r2SCAN+rVV10 gives cubic Sc4C3 (110)/cubic LaAlO3 (110) a work of separation of 2.03 J/m², a shortest distance across of 2.07 Å and an interface dipole of -0.696 eV. r2SCAN+rVV10 predicts that R-3m Bi4Se3(0001) on R-3 CaSnO3(0001) (remark: this method failed a lab check: work of separation) has a work of separation of 0.352 J/m². r2SCAN+rVV10 gives orthorhombic SrBi2Ta2O9 (100)/orthorhombic Au2O3 (010) a work of separation of 1.85 J/m², a shortest distance across of 1.98 Å and an interface dipole of -0.864 eV. r2SCAN+rVV10 predicts that face-centered cubic Th (111)/TiSi2 (001) (Fddd), lattice match 4 has a work of separation of 2.87 J/m², a shortest distance across of 2.76 Å and a contact potential of -0.0693 eV.